Computed values

[DLPNO-CCSD(T)/CBS//B3LYP-D4 plus ωB97M-V/SMD solvation] conversion of S(O)2(OH)(OOH) and SiH3(GeH3) to H2SO4 and SiH2(OH)(GeH3) in an aqueous medium, undissociated species, c = 1 mol/L, pure H2O as implicit solvent only (remark: checked against only a few measurements): ΔG at 25 °C = -438.9 kJ mol⁻¹
[r2SCAN] SiC in F-43m, No. 216, Sc_Si at the C core of the 30° Shockley partial dislocation, Burgers vector 1/6⟨112⟩, line along ⟨110⟩, glide plane (111), core structure: glide set, with its core atoms paired along the line, one defect per 12.3 Å of line: distance between Sc and its closest neighboring atom at the core, charge -1 = 2.10 Å, Löwdin Q(Sc), core site, charge state -1 = 1.08 e, core-centre distance of the minimum-energy site, charge -1 = 2.7 Å, Voronoi excess volume, before segregation, of its most favourable core site at charge -1 = 4.5 %
[r2SCAN] amorphous Ga2O3, O atom (bonded to 4 Ga; 3.48 Å from the defect) at interstitial H (charge -1; as H on metal; nearest metals Ga at 1.6 Å, Ga at 2.8 Å, Ga at 2.9 Å, Ga at 3.0 Å and Ga at 3.2 Å) (remark: not checked against measurements; a learned potential made the glass; usually not the lowest form at this charge; without the cell's charged background, about 0.2 eV higher per unit of positive charge; with the core hole its sign may differ): initial-state oxygen 1s core-electron binding energy minus its mean value in the film without defects = 0.25 eV, O 1s binding energy shift in the initial-state approximation, relative to the same atom without the defect = -0.29 eV
[r2SCAN+rVV10] initially bare Si(111), with adatoms and rest atoms (2×2), after adsorbing 2.0 HCl per nm², 1.53 nm² cell (remark: a rebuilt layer, which a real surface needn't reach): broken back-bond count per simulation cell = 6
[LAK ΔSCF on r2SCAN geometries] amorphous ternary oxide containing indium and zinc in a mole ratio of 1 to 5, In atom (with a share of the trapped electrons; neighbours O at 2.14, 2.20, 2.33, 2.37 and 2.43 Å; nearest metal Zn at 2.90 Å; 1.94 Å from the defect) at an O vacancy (charge 0; the missing O was bonded to 2 In and 2 Zn; nearest metals Zn at 1.7 Å, In at 1.9 Å, In at 2.3 Å, Zn at 2.3 Å and Zn at 2.9 Å) (remark: not checked against measurements; a learned potential made the glass; it may ionize in a larger cell): ΔBE(In 3d) relative to the In mean in the defect-free film = -0.37 eV
[HSE06 on r2SCAN geometries] amorphous oxide with a metal composition of In:Ga:Zn = 3:2:1, O atom (bonded to 1 In, 1 Ga and 1 Zn; 3.81 Å from the defect) at interstitial H (charge -1; as a hydroxyl; nearest metals In at 2.4 Å, Zn at 2.4 Å, In at 2.5 Å, Ga at 2.6 Å and In at 3.1 Å) (remark: such values missed their lab check; a learned potential made the glass; metals trap two of the electrons, and in HSE06 such forms are almost never as stable as charge +1): C_Q (e²qQ/h) of ¹⁷O = 5.59 MHz
[ωB97M-V//ωB97X-D3(BJ)] gas-phase oxidative addition of CH4 to IrCl(CO)2 to form IrH(CH3)Cl(CO)2 (remark: this method missed its lab check on transition metals' reaction enthalpies): ΔH_rxn at 298 K = -9.3 kJ mol⁻¹, ΔGr at 1 bar and 100 °C = 40.1 kJ mol⁻¹, ΔGr at 1 bar and 200 °C = 53.2 kJ mol⁻¹, ΔGr at 1 bar and 300 °C = 66.1 kJ mol⁻¹, ΔGr at 1 bar and 400 °C = 78.7 kJ mol⁻¹
[optB88-vdW//rev-vdW-DF2] CH3CH2CH2(ads) → CH3CH2CH(ads) + H(ads) on Ti5Si3(0001) with mixed Si/Ti termination (remark: not checked against measurements; the program warned about an electronic state): surface reaction energy ΔE, each adsorbate in its own cell = -0.71 eV
[r2SCAN+rVV10] wurtzite-phase AlN(0001) film with top and bottom IrAl(110) electrodes shorted together, 8 cation planes thick, CsCl-type IrAl strained to fit the film, abrupt single-domain model, polarized from bottom to top, with one N vacancy in the outermost layer at the top interface, one per 83 Å², neutral cell, planes counted from the interface that the polarization points away from (remark: not checked against measurements; the electrode is strained by up to 5.8%): DOS(EF) of cation plane 7 = 0.0026 per eV per cation, DOS(EF) of cation plane 8 = 0.010 per eV per cation
[r2SCAN+rVV10 with HSE06 band edges] Mg3CdTe4 (magnesium cadmium telluride) in P-43m, No. 215, point defect Si_i, atomically ordered alloy (remark: a lower state may be missing; a charge may not be stable; a further charge may be stable): lowest stable net charge = -2 e
[ωB97M-V//ωB97X-D3(BJ)] protonolysis reaction HfI4 + CH3C(O)OH → Hf(CH3C(O)O)I3 + HI in the gas phase (remark: this method missed its lab check on activation energies): activation enthalpy at 298 K relative to the separated reactants on the singlet surface = -5.9 kJ mol⁻¹
[r2SCAN] Mn at a Σ = 13 (431)[-111] symmetric tilt GB in body-centred cubic Mo, Mo-site substitution at the site of greatest compression, GB area per solute 1.01 nm² (remark: this method missed its lab check): segregation energy from substitutional solution in bulk molybdenum (negative when the solute is bound) = -0.34 eV
[r2SCAN] aminated monoclinic HfO2(001), with 3.8 bridging NH2 and 3.8 bridging OH per nm², then modified (NH2 replaced by Cl: 0.9 per nm²), recoil ejection of HfCl from the surface, COM kick to HfCl along the outward normal, 5 Hf-O bonds to slab, group's Hf at depth 2.54 Å from topmost atom, A_cell = 1.06 nm², T = 0 K: mean Hf–O anchoring bond length, pre-kick = 2.10 Å, d(Hf-Cl) within the group, prior to the kick = 2.47 Å, Σq_Bader of the group before the kick = 1.86 e, QTAIM charge of the kicked Hf atom prior to the kick = 2.56 e, average net atomic charge (Bader) per O atom bonded to it before the recoil is applied = -1.30 e
[transition-state theory on r2SCAN+rVV10] single Pt adatom at a close-packed step of Ir(100) (remark: this method missed its lab check on barriers): single-path rate of adatom descent at the step via the hopping mechanism at 25 °C = 1e-09 s⁻¹, single-path rate of adatom descent at the step via the hopping mechanism at 100 °C = 2e-05 s⁻¹, single-path rate of adatom descent at the step via the hopping mechanism at 250 °C = 1.6 s⁻¹, single-path rate of adatom descent at the step via the hopping mechanism at 400 °C = 800 s⁻¹
[r2SCAN] α-quartz SiO2 in P3221, No. 154, (Al_Si + As_Si) complex, lowest-energy structure taken separately for each charge (remark: not checked against measurements): V_rel (q = 0) = 5.0 Å³, biaxial strain coefficient of the formation energy, (001) plane, tensile strain positive, charge state q = 0 = -19 meV/%, strain derivative of the defect formation energy for uniaxial stress along [100] (tensile strain positive), charge state 0, minimum over defect orientations = -23 meV/%, rate of change of the formation energy with uniaxial-stress tensile strain along [100], q = 0, highest value over orientations = 14 meV/%
[r2SCAN] Si dangling bond (backed by three N) with P in place of the Si near the interface of SiO2 on Si3N4 (model 2), distance from interface 1 into the amorphous Si3N4: 2.3 Å (remark: one site in one model; shallow levels aren't counted; the defect moves or rebonds away from this site; its depth differs with its charge): stable charge state at the a-Si3N4 VBM = 0.00 e, stable charge state at the CBM of amorphous Si3N4 = -2 e
[LAK ΔSCF on r2SCAN geometries] amorphous ternary oxide containing indium and zinc in a mole ratio of 2 to 1, O atom (neighbours Zn at 2.05 Å (which has 5 O), In at 2.07 Å (5 O), In at 2.20 Å (5 O), In at 2.38 Å (6 O); 3.78 Å from the defect) at an O vacancy (charge 0; the missing O was bonded to 3 In and 1 Zn; nearest metals Zn at 1.8 Å, In at 1.8 Å, In at 2.5 Å, In at 2.7 Å and Zn at 3.8 Å) (remark: not checked against measurements; a learned potential made the glass): ΔBE(O 1s) relative to the O mean in the defect-free film = 0.15 eV
[r2SCAN] Re_i in amorphous NbN, starting positions at the largest voids, after relaxation, mean over sites (remark: a learned potential made the glass): electrons lost by Re at the lowest-barrier hop's transition state (Bader analysis) = 0.53 e, atomic volume of Re from Bader analysis, saddle point of the easiest hop = 17.2 Å³, magnetic moment of Re at the saddle point of the lowest-barrier hop = 0 Bohr magnetons, closest-atom distance from Re at the transition state of the lowest-barrier diffusion hop = 2.00 Å
[r2SCAN molecular dynamics] BN, N primary knock-on atom (PKA), hexagonal BN structure, bonded to 3 B, 192-atom cell at 0 K, at r2SCAN+rVV10's lattice, kicked about 3° off [10-10], 57° from pointing at a bonded neighbour, on a line that passes 0.1 Å from the B atom 2.9 Å ahead, one trajectory after a recoil of 32.6 eV: potential energy relative to the perfect crystal at 27.13 fs = 24.46 eV, potential energy relative to the perfect crystal at 38.39 fs = 23.43 eV, potential energy relative to the perfect crystal at 58.36 fs = 20.22 eV, potential energy relative to the perfect crystal at 88.23 fs = 18.48 eV, potential energy relative to the perfect crystal at 131.4 fs = 16.93 eV, potential energy relative to the perfect crystal at 195.87 fs = 14.81 eV
[r2SCAN ΔSCF on r2SCAN+rVV10 geometries] β-Si3N4(0001) with 6.0 OH and 6.0 NH per nm², N atom (in C12H33HfN4; bonded to 2 C and Hf; one of 3 alike) of reacted Hf(NEtMe)4 (turned into C12H33HfN4 (with H from the slab, on O)), coverage 0.67 per nm² (remark: not checked against measurements; the surface is metastable, as it has a lower form; other products may be lower): N 1s core-level shift relative to N bonded to 2 C and one Hf in gas-phase Hf(NEtMe)4 = 0.37 eV, N 1s BE shift due to initial-state effects, relative to N coordinated by 2 C and Hf in gas-phase TEMAH = 1.21 eV, N 1s final-state shift vs. N bonded to 2 C and Hf in TEMAHf vapor = -0.84 eV
[DD-PBE0] O2 molecule at an interstitial site in amorphous InGaZnO with an In:Ga:Zn ratio of 2:1:1, mean for sites next to voids, Fermi energy at the conduction band edge, with respect to gaseous O2 (remark: a learned potential made the glass; not checked against measurements, and a related check on crystals missed; without dispersion): energy required to form the defect in charge state -1 = 0.11 eV
[HISS] V_O–2H complex near the o-Hf0.5Zr0.5O2(100)/a-SiO2 interface, distance from interface 1 into the amorphous SiO2: 0.6 Å (remark: one site in one model; shallow levels aren't counted; the passivant doesn't stay bonded at the defect; includes a wider rearrangement of the stack): lowest-formation-energy charge state at the VBM of orthorhombic Hf0.5Zr0.5O2 = 4 e, favoured charge state with the Fermi level at the conduction band edge of orthorhombic Hf0.5Zr0.5O2 = 0.00 e
[optB88-vdW on rev-vdW-DF2 geometries] bare Re(0001) substrate, ordered monolayer of the amine C12H27N (R-NH2 → RNH2*, R = dodecyl), packing density 3.81 molecules/nm², 1 per supercell (remark: this kind of calculation missed its lab check; such changes were mostly too negative; noisy by about 0.05 eV): work function change upon coating = -2.68 eV
[r2SCAN] GaAs (F-43m) with Sn on 1.56% of the As sites (3.4×10²⁰ cm⁻³), periodic array of neutral dopants, at the undoped r2SCAN lattice, no spin-orbit coupling (remark: not checked against measurements; its carriers are neither clearly free nor bound): ΔEC on doping (host-core aligned) = 0.037 eV, unfolded spectral weight of the conduction band minimum = 96 %, fraction of the conduction band edge state on tin = 0.2 %